Calculated properties

[HSE12s] ZrTi₂SnS₈ (P2/m), under biaxial strain of +1.5% in the (001) plane: calculated energy band gap = 0.63 eV
[PET-MAD-S 1.6 (machine-learned potential)] BaZnCuSi (R3m): Hill-averaged shear modulus GH = 37.03 GPa, VRH Young's modulus = 91.77 GPa, elastic constant C11 = 129.9 GPa, elastic constant C12 = 43.56 GPa, elastic constant C13 = 21.69 GPa, elastic constant C33 = 102.3 GPa
[DFT-HSE06] SrNi₂SiGe (Fmm2): calculated energy band gap = 0.00 eV
[DFT-PBEsol] SnSb2As (Pmm2): electronic density of states near the Fermi level (within about 0.4 eV) = 0.457 states/eV per atom, maximum zone-centre vibrational frequency of the computational cell = 151.2 cm^-1
[DFT-r2SCAN] Pd₂ZnAl (P4/mmm), at the lattice parameters of Pd₂AuAl: phonon resistivity ρph perpendicular to c at T = 300 K = 16.50 μΩ·cm, phonon-limited resistivity along the c axis at 300 K = 9.676 μΩ·cm, electron-phonon coupling strength λ = 0.611, conduction-electron mean free path at 300 K = 9.824 nm
[PET-OMat-S (machine-learned potential)] zinc blende magnesium telluride, +2.25% shear deformation between [001] and [110]: E_strained − E_unstrained = 0.727 meV atom⁻¹, shear stress σs = 0.316 GPa
[DFT-r2SCAN] VAg2 (P6/mmm) (remark: not the ground state; doubtful): ΔEf = 0.48 eV/atom
[DFT-r2SCAN] Ti₄FeNi (P4/mmm): cell length a = 2.979 Å, cell parameter along the c axis = 9.614 Å, crystal density = 5.957 g/cc, mean NN distance = 2.581 Å
[DFT-r2SCAN] Ba₃SrGe₂S₈ (Pm), at the lattice parameters of Ba₃SrGe₂Se₈: mean NN distance = 2.499 Å, average distance from the S site to the atoms in its nearest-neighbour shell = 2.228 Å
[MS-PBEl] PbZrP₂O₈ (P3̄m1): ΔEf = -2.40 eV/atom
[PET-MAD-S 1.6 (machine-learned potential)] ScZrZnCd (I4/mmm): atomic volume = 20.2 Å³/atom
[DFT-r2SCAN] Zn₈Sn₃GeO₁₆ (Cm): electron effective mass m* = 0.23 mₑ
[PET-MAD-S 1.6+D3(BJ) (machine-learned potential)] Fr₃HBrCl (C2/m): Hill-averaged shear modulus GH = 5.38 GPa, VRH Young's modulus = 14.09 GPa, maximum zone-centre vibrational frequency of the computational cell = 493.0 cm^-1, enthalpy of mixing ΔH_mix from the P3̄m1 end members Fr₃HCl₂ and Fr₃HBr₂ = 2.774 meV atom⁻¹, VRH Poisson's ratio = 0.310, longitudinal sound velocity vl (polycrystalline) = 1.904 km s⁻¹
[DFT (LDA)] AgCu₂Al (I4/mmm): electronic density of states near the Fermi level (within about 0.2 eV) = 0.296 states/eV per atom, average band velocity magnitude at EF = 10.30 10⁵ m/s
[DFT-PBEsol] Au₄In₇Pd (P4̄3m) (remark: doubtful: the cell and its end members may not have kept one structure): enthalpy of mixing ΔH_mix from the Fm3̄m end members AuIn₂ and AuPd₂ = -43.11 meV atom⁻¹
[DFT-HSE06] Ag₂HgGeSe₄ (I4̄2m): atomic volume = 23.1 Å³/atom
[PET-OMat-S (machine-learned potential)] Ga₅N₃Sb₂ (R3m): atomic volume = 17.5 Å³/atom
[N12] MnPdCuGe₂ (I4̄m2): ΔEf = -0.02 eV/atom
[DFT-PBEsol] CaTaNO₂ (P4mm) (remark: doubtful): hole eff. mass (directional harmonic avg.) = 0.592 mₑ
[MACE-MPA-0 (machine-learned potential)] Cd2HgSTe2 (Imm2): Hill-averaged shear modulus GH = 13.26 GPa, VRH Young's modulus = 35.59 GPa, VRH Poisson's ratio = 0.342, longitudinal sound velocity vl (polycrystalline) = 3.047 km s⁻¹, isotropic aggregate VS = 1.495 km s⁻¹, Debye temperature derived from elastic moduli = 155.5 K
[DFT-HSE06] ordered InAs₀.₂Sb₀.₈ (R3m): electronic density of states near the Fermi level (within about 0.2 eV) = 0.025 states/eV per atom
[SevenNet-l3i5 (machine-learned potential)] La2BiO2 (I4/mmm), +1.6% biaxial strain in the (001) plane, other dimensions held: E_strained − E_unstrained = 5.151 meV atom⁻¹, half-trace of the in-plane stress tensor (compression negative) = 2.092 GPa
[vdW-DF-cx] GaAl4PSb4 (R3m), +2% biaxial strain in the (0001) plane (remark: doubtful: the gap is so narrow that the bands may be crossed or inverted): calculated energy band gap = 0.13 eV
[DFT-PBEsol] D03-ordered triiron aluminide, under biaxial strain of -1% in the (001) plane: net spin moment = 1.43 Bohr magnetons per atom [experiment: unstrained Fe3Al (Fm-3m): saturation moment per atom 1.3 μB]
[DFT-PBEsol] WCoIrRh (I4̄m2) (remark: without LO-TO splitting): top zone-centre optical mode = 234 cm^-1
[r2SCAN+D3(BJ)-ATM+SOC] KLuSe₂ (P3̄m1), under biaxial strain of -1% in the (101̄0) plane: atomic volume = 27.3 Å³/atom
[rev-vdW-DF2] SrLi2GeS2Se2 (C2), +2% biaxial strain in the (001) plane: atomic volume = 23.3 Å³/atom
[DFT-r2SCAN] SrVO2 (R-3m) (remark: not the ground state): crystal density = 5.460 g/cc, mean NN distance = 2.291 Å, cell length a = 3.372 Å, cell parameter along the c axis = 15.80 Å, average distance from the Sr site to its 6 nearest neighbors = 2.496 Å
[DFT-PBEsol] Rb4SSe (P4/mmm), +0.5% biaxial strain in the (001) plane: atomic volume = 40.1 Å³/atom
[SCAN] Ti4Ga3 (P6/mmm): ΔEf = -0.53 eV/atom
[PET-OMat-S (machine-learned potential)] W3NbMo2Ru3Ni3 (P-1): atomic volume = 14.2 Å³/atom
[PBE0@PBE] SiSn (P63mc): calculated energy band gap = 1.36 eV